Simulation summary

Calculations on GaSr₂CsO₄ (space group Cmcm, #63) with r2SCAN shifted to the HSE06 gap yield an onset of direct absorption at 1 per μm of 4.28 eV, a theoretical onset above band gap of 0.33 eV, an onset of direct absorption at 10 per μm of 5.42 eV, a direct absorption at 589 nm of 0.00 per μm and an efficiency of an ideal solar cell 0.5 μm thick by direct absorption of 0.0 %.
Calculations on BaHgGeS4 (space group Ama2) with r2SCAN+rVV10 shifted to the HSE06 gap yield an onset of direct absorption at 1 per μm of 3.41 eV, a theoretical onset above band gap of 0.42 eV, an onset of direct absorption at 10 per μm of 3.69 eV, a direct absorption at 589 nm of 0.00 per μm and an efficiency of an ideal solar cell 0.5 μm thick by direct absorption of 1.8 %.
With r2SCAN shifted to the HSE06 gap, we obtain for RbYBe2F8 (space group C2/m) an onset of direct absorption at 1 per μm of 9.02 eV, a theoretical onset above band gap of 0.15 eV, an onset of direct absorption at 10 per μm of 10.47 eV, a direct absorption at 589 nm of 0.00 per μm and an efficiency of an ideal solar cell 0.5 μm thick by direct absorption of 0.0 %.
With r2SCAN+rVV10 shifted to the HSE06 gap, we obtain for AuRb₆H₃Cl₂ (space group C2/m, #12) an onset of direct absorption at 1 per μm of 3.53 eV, a theoretical onset above band gap of 0.01 eV, an onset of direct absorption at 10 per μm of 3.79 eV, a direct absorption at 589 nm of 0.00 per μm and an efficiency of an ideal solar cell 0.5 μm thick by direct absorption of 1.1 %.
With r2SCAN+U shifted to the HSE06 gap, we obtain for LiFeF3 (space group P21/m) an onset of direct absorption at 1 per μm of 6.26 eV, a theoretical onset above band gap of 2.51 eV, an onset of direct absorption at 10 per μm of 8.08 eV, a direct absorption at 589 nm of 0.00 per μm and an efficiency of an ideal solar cell 0.5 μm thick by direct absorption of 0.0 %.
Calculations on Ra₂HIO₆ (space group Cm, #8) with r2SCAN shifted to the HSE06 gap yield an onset of direct absorption at 1 per μm of 4.80 eV, a theoretical onset above band gap of 0.70 eV, an onset of direct absorption at 10 per μm of 5.40 eV, a direct absorption at 589 nm of 0.00 per μm and an efficiency of an ideal solar cell 0.5 μm thick by direct absorption of 0.0 %.
With r2SCAN shifted to the HSE06 gap, we obtain for CsP₄N₇ (space group Pnma, #62) an onset of direct absorption at 1 per μm of 5.41 eV, a theoretical onset above band gap of 0.19 eV, an onset of direct absorption at 10 per μm of 6.22 eV, a direct absorption at 589 nm of 0.00 per μm and an efficiency of an ideal solar cell 0.5 μm thick by direct absorption of 0.0 %.
With r2SCAN+U shifted to the HSE06 gap, we obtain for V₂KRb₂F₇ (space group I4/mmm, #139) an onset of direct absorption at 1 per μm of 5.41 eV, a theoretical onset above band gap of 2.02 eV, an onset of direct absorption at 10 per μm of 5.83 eV, a direct absorption at 589 nm of 0.00 per μm and an efficiency of an ideal solar cell 0.5 μm thick by direct absorption of 0.0 %.